First-principles data

* FeIr2Ni8 (C2/m): MACE-MPA-0 (machine-learned potential) (remark: without LO-TO splitting) highest optical phonon frequency at Γ 247 cm-1
* CoNi4Cu3 (P2/m), neutral Ni vacancy (next to 8 Cu and 4 Ni), 32-atom cell: HSE12 (remark: doubtful: the run may have ended in a false, metastable or unconverged electronic or spin state) density of electronic states g(E) within roughly 0.4 eV on either side of the Fermi level 0.225 states/eV per atom, spin polarization ratio near the Fermi energy -13.00 %, cell spin magnetic moment 21.45 μ_B, highest spin moment of any atom 2.250 μ_B
* GaAl₂AsSb₂ (Cm), (010) surface, thickness t = 6.4 Å: WC CBM depth below vacuum 4.87 eV
* Ni₃Cu (Cmmm), neutral missing nickel atom (v_{Ni}) (next to 4 Cu and 8 Ni), Ni-rich limit, 32-atom supercell: SOGGA (remark: doubtful: it includes the strain energy of another functional's geometry) defect formation energy 1.68 eV